## MgNi3Si2 (P6/mmm)
r²SCAN results
ω_p: 5.36 eV
root mean square (RMS) electron velocity on the Fermi surface: 5.09 ×10⁵ m/s
figure of merit ρ_0λ: 10.4 ×10⁻¹⁶ Ω m²
minimum plasma frequency: 3.71 eV
max. plasma freq.: 7.66 eV
ρλ product along the best axis: 5.73 ×10⁻¹⁶ Ω m²

## CaV2Ga4 (I4/mmm)
r²SCAN results
ω_p: 1.94 eV
root mean square (RMS) electron velocity on the Fermi surface: 3.64 ×10⁵ m/s
figure of merit ρ_0λ: 51.9 ×10⁻¹⁶ Ω m²
minimum plasma frequency: 1.58 eV
max. plasma freq.: 2.51 eV
ρλ product along the best axis: 31.5 ×10⁻¹⁶ Ω m²

## YCaBa₂Se₄ (P2/m)
r2SCAN+rVV10 results
ω_p: 3.21 eV
root mean square (RMS) electron velocity on the Fermi surface: 6.78 ×10⁵ m/s
figure of merit ρ_0λ: 32.5 ×10⁻¹⁶ Ω m²
minimum plasma frequency: 3.04 eV
max. plasma freq.: 3.33 eV
ρλ product along the best axis: 30.4 ×10⁻¹⁶ Ω m²

## AlRu₂Sc₂ (Immm)
r²SCAN results
ω_p: 3.68 eV
root mean square (RMS) electron velocity on the Fermi surface: 3.75 ×10⁵ m/s
figure of merit ρ_0λ: 15.3 ×10⁻¹⁶ Ω m²
minimum plasma frequency: 3.28 eV
max. plasma freq.: 3.88 eV
ρλ product along the best axis: 14.3 ×10⁻¹⁶ Ω m²

## AgSc₃N (I4/mcm)
r²SCAN results
ω_p: 2.64 eV
root mean square (RMS) electron velocity on the Fermi surface: 2.38 ×10⁵ m/s
figure of merit ρ_0λ: 19.2 ×10⁻¹⁶ Ω m²
minimum plasma frequency: 2.49 eV
max. plasma freq.: 2.91 eV
ρλ product along the best axis: 15.5 ×10⁻¹⁶ Ω m²

## TiCo2Pt (P4/mmm)
r²SCAN results
ω_p: 3.79 eV
root mean square (RMS) electron velocity on the Fermi surface: 3.48 ×10⁵ m/s
figure of merit ρ_0λ: 14.5 ×10⁻¹⁶ Ω m²
minimum plasma frequency: 3.75 eV
max. plasma freq.: 3.81 eV
ρλ product along the best axis: 13.7 ×10⁻¹⁶ Ω m²

## Rh₅ScCa₂Ge₂ (P4/mbm)
r²SCAN results
ω_p: 3.50 eV
root mean square (RMS) electron velocity on the Fermi surface: 4.95 ×10⁵ m/s
figure of merit ρ_0λ: 21.0 ×10⁻¹⁶ Ω m²
minimum plasma frequency: 2.62 eV
max. plasma freq.: 4.80 eV
ρλ product along the best axis: 11.4 ×10⁻¹⁶ Ω m²

## Ru₄NbHf₃ (Pmmm)
r²SCAN results
ω_p: 4.16 eV
root mean square (RMS) electron velocity on the Fermi surface: 4.81 ×10⁵ m/s
figure of merit ρ_0λ: 15.7 ×10⁻¹⁶ Ω m²
minimum plasma frequency: 3.13 eV
max. plasma freq.: 4.69 eV
ρλ product along the best axis: 12.3 ×10⁻¹⁶ Ω m²

## Y₄SiSbSe₂ (P2/m)
r2SCAN+rVV10 results
ω_p: 3.70 eV
root mean square (RMS) electron velocity on the Fermi surface: 7.60 ×10⁵ m/s
figure of merit ρ_0λ: 27.4 ×10⁻¹⁶ Ω m²
minimum plasma frequency: 3.62 eV
max. plasma freq.: 3.81 eV
ρλ product along the best axis: 26.1 ×10⁻¹⁶ Ω m²

## NiTa8C4S8 (R-3m)
r²SCAN results
ω_p: 2.92 eV
root mean square (RMS) electron velocity on the Fermi surface: 4.88 ×10⁵ m/s
figure of merit ρ_0λ: 29.8 ×10⁻¹⁶ Ω m²
minimum plasma frequency: 1.08 eV
max. plasma freq.: 3.49 eV
ρλ product along the best axis: 21.1 ×10⁻¹⁶ Ω m²

## CoRh2TeO8 (Cmmm)
r2SCAN+U results
ω_p: 0.49 eV
root mean square (RMS) electron velocity on the Fermi surface: 1.73 ×10⁵ m/s
figure of merit ρ_0λ: 388 ×10⁻¹⁶ Ω m²
minimum plasma frequency: 0.21 eV
max. plasma freq.: 0.76 eV
ρλ product along the best axis: 183 ×10⁻¹⁶ Ω m²

## V₁₂Ge₃As (Pmmm)
r²SCAN results
ω_p: 3.01 eV
root mean square (RMS) electron velocity on the Fermi surface: 1.83 ×10⁵ m/s
figure of merit ρ_0λ: 11.7 ×10⁻¹⁶ Ω m²
minimum plasma frequency: 2.96 eV
max. plasma freq.: 3.08 eV
ρλ product along the best axis: 11.4 ×10⁻¹⁶ Ω m²